Computed values

SiO2 (space group Ima2), +1.5% uniaxial strain along [100] by PET-MAD-S 1.6 (machine-learned potential) => strain energy 0.271 meV atom⁻¹, uniaxial stress (+ tensile, − compressive) 0.360 GPa
ordered Hf0.5Ti0.5S2 (space group P-3m1, No. 164), +1.2% uniaxial strain parallel to [0001] by r²SCAN+rVV10 => strain energy 0.188 meV atom⁻¹, uniaxial stress (+ tensile, − compressive) 0.428 GPa
wurtzite InAs (space group P63mc), +2% biaxial strain in the (0001) plane by GGA-PBEsol => strain energy 7.387 meV atom⁻¹, mean biaxial stress (tension positive) 2.159 GPa
Hf2Al3C4 (space group P63/mmc), +3.6% shear strain between [0001] and [1-100] by MACE-MPA-0 (machine-learned potential) => strain energy 6.380 meV atom⁻¹, shearing stress (τ) 4.791 GPa